DFT results

r²SCAN run on Y5MgRh6 (space group Immm) finished: 44 component of the elastic stiffness tensor in Voigt notation = 42.7 GPa, 55 component of the elastic stiffness tensor in Voigt notation = 49.3 GPa, 66 component of the elastic stiffness tensor in Voigt notation = 41.3 GPa
r2SCAN+rVV10 run on C3H14FGe2InN2O7 (space group P-1) finished: K/G = 1.96, longitudinal sound velocity = 4.12 km/s, transverse wave speed cT = 2.27 km/s, average sound speed v_avg = 2.53 km/s, Debye temperature = 359 K, κL,min = 1.1 W/m-K